When CuCd2NpO6 (space group C2/m) is calculated with r²SCAN+U, the formation energy from the elements is -2.0 eV per atom. We ran r2SCAN on Rb2CaPuO6 (space group Fm-3m) and found that its formation energy from the elements is -2.3 eV per atom. When Cs3Cu2HgF9 (space group P-3m1) is calculated with r2SCAN, the formation energy from the elements is -2.3 eV per atom. When Co3Ni13 (space group Amm2) is calculated with r2SCAN, the formation energy from the elements is 0.0 eV per atom.